Compound; Space group; Case; Theory; Energy at which optical absorption first reaches 10 per micrometre [eV]; Power reflection coefficient at 589 nm [%]; Refractive index at 589 nm; k at 589 nm; Refractive index at 193 nm; k at 193 nm
SNF; P-421c; at 2 gigapascals; r²SCANh; 5.321; 10.17; 1.936; 0.000; 2.113; 0.977
Ba2CdSe2F2; P-4m2; [100]–[001] shear strain: +2.4%; HSE06; 3.887; 13.90; 2.189; 0.000; 2.213; 1.525